DFT results

We ran RPBE//rev-vdW-DF2 on SiH<sub>2</sub>* → SiH* + H* on Mo(321) (remark: not checked against measurements) and found that its ΔE<sub>r</sub> (each adsorbed species calculated separately) is -0.49 eV.